Computed values

amorphous Lu0.6Si0.4O1.7 on 4H-SiC by r2SCAN with hybrid band edges (remark: a learned potential made the glass; this method failed a lab check: barrier for electrons) => electron barrier 1.35 eV
P2/c InTaO<sub>4</sub>(010) covered by I4/m Ti<sub>5</sub>Te<sub>4</sub>(110) by r2SCAN+rVV10 with HSE06 band edges (remark: this method failed a lab check: a barrier's change between two metals on one substrate) => electron barrier 1.05 eV, hole barrier 4.31 eV
ZrN in contact with SiGe(100) by r2SCAN with HSE06 band edges (remark: this method failed its lab check) => electron barrier 0.69 eV, hole barrier 0.35 eV
ZrRu in contact with InP(110) by r2SCAN with HSE06 band edges (remark: this method failed its lab check) => electron barrier 0.33 eV, hole barrier 1.01 eV
β-YF3-structured YF<sub>3</sub>(010) with a Zn(0001) overlayer by r2SCAN+rVV10 with HSE06 band edges => electron barrier 3.50 eV
P-3m1 CaMg<sub>2</sub>Sb<sub>2</sub>(10-11) covered by Pm-3m YAg(111) by r2SCAN+rVV10 with HSE06 band edges (remark: this method failed a lab check: a barrier's change between two metals on one substrate) => electron barrier 0.46 eV, hole barrier 0.71 eV
Au in contact with Cd<sub>2</sub>SeTe(110) by r2SCAN with HSE06 band edges (remark: this method failed a lab check: a barrier's change between two contacts on one III–V crystal; this method failed a lab check: a barrier's change between two nitrides or other such compounds on Si or Ge) => electron barrier 0.10 eV, hole barrier 1.00 eV
R-3 MgPSe<sub>3</sub>(0001) covered by Fm-3m VH<sub>2</sub>(111) by r2SCAN+rVV10 with HSE06 band edges (remark: this method failed a lab check: a barrier's change between two metals on one substrate) => electron barrier 1.18 eV, hole barrier 1.82 eV
P21/m TaSe3(10-1) on R-3m BaTiF6(11-20) by r2SCAN+rVV10 with HSE06 band edges (remark: this method failed a lab check: a barrier's change between two metals on one substrate) => electron barrier 1.29 eV, hole barrier 5.35 eV
Pd(111) on Al-ended LiAlO2(101) (γ-LiAlO2 structure) by r2SCAN+rVV10 with HSE06 band edges => electron barrier 3.76 eV
β-NaFeO2-structured MgSiN<sub>2</sub>(100) with a TiN(001) overlayer by r2SCAN+rVV10 with HSE06 band edges => electron barrier 2.82 eV
Cmcm BaPdS<sub>2</sub>(110) covered by P2<sub>1</sub>3 CoSi(111) by r2SCAN+rVV10 with HSE06 band edges (remark: this method failed a lab check: a barrier's change between two metals on one substrate) => electron barrier 0.14 eV, hole barrier 1.06 eV
VIr<sub>3</sub> in contact with AlN(10-10) by r2SCAN with HSE06 band edges (remark: this method failed its lab check) => electron barrier 3.16 eV, hole barrier 2.45 eV
F-43m ScPtSb(110) covered by Pm-3n Cr<sub>3</sub>Si(110) by r2SCAN+rVV10 with HSE06 band edges (remark: this method failed a lab check: a barrier's change between two metals on one substrate) => electron barrier 0.68 eV, hole barrier 0.10 eV
La(111) on LaScO3(001) (orthorhombic perovskite structure) by r2SCAN+rVV10 with HSE06 band edges => electron barrier 1.43 eV
P6<sub>3</sub>/mmc InSe(0001) covered by Fm-3m Rh(111) by r2SCAN+rVV10 with HSE06 band edges (remark: this method failed a lab check: a barrier's change between two metals on one substrate) => electron barrier 0.07 eV, hole barrier 1.05 eV